DFT results

According to HSE06, HgCdS₂ (Pmn2₁) has a theoretical direct gap Eg,dir of 1.209 eV.

At the LDA level, Mg2Zn4S2TeSe3 (C2) shows an effective mass of electrons of 0.14 mₑ.

According to EV93, Zn₈S₅Te₃ (P3m1) has an effective mass of electrons of 0.20 mₑ.

At the N12-SX level, Al₅N₂P₃ (R3m) (on the lattice of Ga5N2P3) shows a theoretical direct gap Eg,dir of 0.993 eV.

At the PET-MAD-S 1.6 (machine-learned potential) level, W₃Ta₂Mo (P4/mmm) shows a bulk modulus B of 196 GPa.

At the HSE12s level, DyRuSi3 (I4mm) shows a net magnetic moment μ of 1.01 μB per atom.

According to HSE06, InGeGaTe3 (I4mm) (remark: doubtful: the average over energy may be far from the value at the Fermi level itself, and can even change the other way) has an electronic DOS in a window of about ±0.2 eV centered on the Fermi energy of 0.325 states/eV per atom.

According to r2SCAN, Co9AlGa2 (Immm) has an electronic DOS in a window of about ±0.4 eV centered on the Fermi energy of 0.790 states/eV per atom, a spin polarisation in the vicinity of the Fermi level of -62.67 %, a polycrystalline shear modulus in the Voigt-Reuss-Hill approximation of 86.28 GPa, an E_VRH of 223.7 GPa, a highest Γ-point phonon frequency of the simulation cell of 365.5 cm⁻¹ and a largest on-site spin moment of 2.160 μ_B.

At the BEEF-vdW level, Pt4Pd6LiNi (I4/mmm) shows a formation energy from the elements of -0.09 eV atom⁻¹.

At the PBEsol level, CuTlI4 (I-4) shows a ΘD (elastic) of 97.46 K.

According to PBEsol, cubic BaSi₂ (-1.2% biaxial strain in the (001) plane) has a strain energy of 2.128 meV atom⁻¹ and an average in-plane stress (tensile positive) of -1.127 GPa.

According to PET-OMAD-S+D3(BJ) (machine-learned potential), Al₄GaInTe₆ (Cm) has a polycrystalline shear modulus in the Voigt-Reuss-Hill approximation of 17.00 GPa, an E_VRH of 42.82 GPa, a highest Γ-point phonon frequency of the simulation cell of 412.7 cm⁻¹, a mixing energy relative to GaAl₂Te₃ and InAl₂Te₃ in the C2/m structure of 3.578 meV atom⁻¹ and a Poisson's ratio (Voigt–Reuss–Hill average) of 0.259.

According to vdW-DF3-opt2, B4NP3 (P3m1) has a formation energy from the elements of -0.31 eV atom⁻¹.

At the HSE06 level, CuNi₂Hf₃ (P4/mmm) shows a cell volume per atom of 16.3 Å³/atom.

At the sX-LDA level, In₄As₂PSb (I4̄) (-1% biaxial strain in the (001) plane) shows a theoretical direct gap Eg,dir of 0.287 eV, a strain energy of 1.498 meV atom⁻¹ and an average in-plane stress (tensile positive) of -0.842 GPa.

At the HSE06 level, Al₃CuNiPt (P3m1) (-2.4% uniaxial strain along [1-100]) shows an electronic DOS in a window of about ±0.2 eV centered on the Fermi energy of 0.198 states/eV per atom and an axial stress under uniaxial loading (tensile positive) of -4.697 GPa.